First-principles data

NiAs-type manganese antimonide(11-24) surface in P63/mmc, no. 194 by r2SCAN meta-GGA => E_vac − EF 4.37 eV
InAuSrO4 in Pnna, no. 52 by r2SCAN meta-GGA => V/N 14.8 A^3/atom
Cr2Se2S in Pbcn, no. 60 by r2SCAN+rVV10 => E_f -0.88 eV per atom
Fr3RbPt2BiSb3 in Pm by r2SCAN+rVV10 => magnetization M 0.00 Bohr magnetons per atom
GaBa2F7 in C2/c, no. 15, no spin by r2SCAN+U => D_calc 5.01 g cm⁻³
In5Ge3 in P-3 by r2SCAN meta-GGA => V/N 25.6 A^3/atom
ZnGe2(NH3)2(CH3)2SeS3 in P1, no. 1 by HSE06 hybrid DFT => E_f -0.37 eV per atom
Fe4AlGeO8 in R3 by r2SCAN meta-GGA => bulk modulus K 200 GPa
MnHf2TaN5 in Cmc21 by r2SCAN meta-GGA => V/N 12.6 A^3/atom
barium iodate (Ba(IO3)2) in P-3, no. 147 by r2SCAN meta-GGA => E_f -1.10 eV per atom; vs experimental value: Ba(IO3)2 (C2/c): formation enthalpy = -997.5 kJ/mol (298 K)
Ni4Co5MgY2 in R3m, no. 160 by r2SCAN meta-GGA => E_f -0.19 eV per atom
MoCrO3 in P2/c, no. 13 by r2SCAN+U => E_f -2.12 eV per atom
AlF in P3 by r2SCAN meta-GGA => V/N 13.3 A^3/atom
Bi2NbSb in P4/nmm, no. 129 by r2SCAN+rVV10 => E_f 0.04 eV per atom
Rh2Ni2O5 in Pnma, no. 62 by r2SCAN+U => D_calc 7.30 g cm⁻³, energy above the lowest-energy combination of other phases 117 meV atom⁻¹
MnMo3(1 1 0) surface in P4/nmm, no. 129 by r2SCAN meta-GGA => surface energy γ 2.62 J/m^2